At the r2SCAN meta-GGA level, K2PdCl4 (P4/mmm, No. 123) shows an electronic permittivity of 2.66, a lowest optical vibration at Γ of 79 cm⁻¹ and a highest vibration at Γ, with the longitudinal shift of 334 cm⁻¹.
At the r2SCAN meta-GGA level, hexagonal CsCdBr3 shows an electronic permittivity of 3.30.
At the r2SCAN meta-GGA level, Pb2GaF7 (Fm-3m, No. 225) shows an electronic permittivity of 5.19, a lowest optical vibration at Γ of -200 cm⁻¹ and a highest vibration at Γ, with the longitudinal shift of 618 cm⁻¹.
According to r2SCAN meta-GGA, NaCa4(BO3)3 (Pm, No. 6) has an electronic permittivity of 2.96, a lowest optical vibration of 59 cm⁻¹, a highest vibration at Γ, with the longitudinal shift of 1377 cm⁻¹ and a polar coupling factor 1/ε∞ − 1/ε0 of 0.263.
According to r2SCAN meta-GGA, AuSiP (R3m, No. 160) has an electronic permittivity of 12.51.
According to r2SCAN meta-GGA, LuAlF6 (R-3, No. 148) has an electronic permittivity of 1.98, a lowest optical vibration at Γ of 83 cm⁻¹ and a highest vibration at Γ, with the longitudinal shift of 714 cm⁻¹.
According to r2SCAN meta-GGA, beta-Zr2N2S has an electronic permittivity of 8.59, a lowest optical vibration at Γ of 71 cm⁻¹ and a highest vibration at Γ, with the longitudinal shift of 694 cm⁻¹.
At the r2SCAN meta-GGA level, LiCuO2 (P21/c) shows an electronic permittivity of 10.80.